compound & space group & case & functional & remark & result \\
\hline
VNiSi & F$\bar{4}$3m, #216 & neutral vacant vanadium site, 24-atom supercell, referenced to the pure elements & PBEsol & - & defect formation energy 0.3 eV \\
CdMnSeTe & R3m & - & PBEsol & not the ground state & lowest optical phonon at the zone centre (negative if imaginary) 35.01 cm⁻¹ \\